DFT results

We ran r²SCAN on Be substituting for Zn (site 1 of 2) in 4H-ZnS [P63mc] (1 in 16) and found that its ΔE$_{sub}$ is -0.25 eV.
We ran GGA-PBEsol on Ta substituting for Zr (site 1 of 4) in Zr$_5$Ti$_3$N$_8$ [Cmm2] (substituted fraction x = 1/10) and found that its ΔE$_{sub}$ is 1.25 eV.
We ran r²SCAN on P substituting for N in PdCu3N [Pm-3m] (1 in 7) and found that its ΔE$_{sub}$ is -0.03 eV.
When Ge substituting for Al in Cu$_2$InAlO$_4$ [Imm2] (substituted fraction x = 1/4) is calculated with GGA-PBEsol, the ΔE$_{sub}$ is 4.52 eV.
We ran OFR2 on Si substituting for As (9-fold site) in ScRh$_6$As$_4$ [P$\bar{6}$m2] (substituted fraction x = 1/12) (remark: doubtful: it includes the strain energy of another functional's geometry) and found that its ΔE$_{sub}$ is -1.17 eV.
When Si substituting for Ga (site 2 of 2) in InGa$_4$Te$_7$ [Pmn2$_1$] (substituted fraction x = 1/8) is calculated with GGA-PBEsol, the ΔE$_{sub}$ is 0.46 eV.
When Te substituting for As in B$_4$PAsSb$_2$ [Pmm2] (substituted fraction x = 1/8) is calculated with PET-OMAD-S (machine-learned potential), the ΔE$_{sub}$ is 1.37 eV.
When La substituting for Y in MgY$_2$Ag$_5$ [I4/mmm] (substituted fraction x = 1/8) is calculated with MACE-MPA-0 (machine-learned potential), the ΔE$_{sub}$ is 0.27 eV.
When Bi substituting for Ge in LaRh$_6$Ge$_3$As [P$\bar{6}$m2] (substituted fraction x = 1/9) is calculated with r²SCAN, the ΔE$_{sub}$ is 1.81 eV.
When Se substituting for As in Sc4AsSb3 [Cmmm] (1 in 4) is calculated with r²SCAN, the ΔE$_{sub}$ is -0.81 eV.
We ran mBEEF on S substituting for P in B$_2$PAs [Cm] (+1.2% biaxial strain in the (10$\bar{1}$0) plane (cubic {211}), 1 in 9 substituted) (remark: doubtful: it includes the strain energy of another functional's geometry) and found that its ΔE$_{sub}$ is 2.16 eV.
We ran r²SCAN+rVV10 on Cl substituting for O in antiperovskite Ba$_3$SnO [Pm$\bar{3}$m] (substituted fraction x = 1/8) (remark: doubtful: it includes the strain energy of another functional's geometry) and found that its ΔE$_{sub}$ is 2.40 eV.